At the DFT-LDA level, ordered In0.4Ga0.6Sb (R3m, rhombohedral) shows a formation energy of -0.11 eV per atom.